Simulation summary

Ag2NiSn (space group Pmm2) by SevenNet-0 (machine-learned potential) => G_H 12.83 GPa, Young's modulus (Voigt–Reuss–Hill average) 36.05 GPa